| formula | system | theory | remark | result |
|---|---|---|---|---|
| wurtzite GaN doped with 16.7% Sc on the cation sites, with the dopants aligned in continuous columns along the c axis | Ga40Sc8N48 supercell, cell relaxed to zero stress, no domain walls | r²SCAN | not checked against measurements | C11 317 GPa; C12 139 GPa; C13 110 GPa; C33 318 GPa; C44 87 GPa |
| bare Ge(100), with buckled dimers (p(2×2)) | reaction HfCl4 → HfCl3* + Cl* (dissociative adsorption), 1.28 nm² cell | r2SCAN+rVV10 | - | transition-state interatomic distance of the Hf–Ge bond made in the reaction 2.66 Å; transition-state interatomic distance of the Cl–Ge bond made in the reaction 2.23 Å; TS bond length of the Hf–Cl bond that is cleaved 3.67 Å; lower bound on the imaginary frequency of the transition state 30 cm^-1 |